First-principles data

a Si vacancy near the interface of Al2O3 on Si(001) (4.6 Å into the Si from interface 1, the upper (001) face of Si against Al2O3, at a site bonded to 4 Si) was studied in HSE06 (remark: one site in one model; one charge is only metastable; a nearby site is lower; a lower state of another sort isn't counted; not converged with the cell's size; this method missed its lab check), where its vertical level above valence band of Si (charge +2 to +1) equals -0.02 eV, its relaxation energy after the vertical transition (charge +2 to +1) equals 0.20 eV and its mass-weighted displacement ΔQ between the charge states (+2/+1) equals 2.2 amu^½ Å.
N on O's site near the interface of SiO2 on Si(001) (0.3 Å into the Si from interface 2, at a site bonded to 2 Si) was studied in HSE06 (remark: one site in one model; includes a wider rearrangement of the stack; its depth differs with its charge; this method missed its lab check; includes rebonding), where its vertical level above valence band of Si (charge +1 to 0) equals 0.94 eV, its relaxation energy after the vertical transition (charge +1 to 0) equals 0.84 eV and its mass-weighted displacement ΔQ between the charge states (+1/0) equals 12.7 amu^½ Å.
Within HSE06, a Si vacancy near the interface of Si3N4 on Si(111) (7.0 Å into the Si from interface 1, at a site bonded to 4 Si) (remark: one site in one model; one charge is only metastable; a nearby site is lower; a lower state of another sort isn't counted; not converged with the cell's size; this method missed its lab check) is found to have a vertical level above valence band of Si (charge -1 to -2) of 1.36 eV, a relaxation energy after the vertical transition (charge -1 to -2) of 0.17 eV, a vertical level above valence band of Si (charge -2 to -1) of 0.92 eV, a relaxation energy after the vertical transition (charge -2 to -1) of 0.27 eV and a mass-weighted displacement ΔQ between the charge states (-1/-2) of 2.9 amu^½ Å.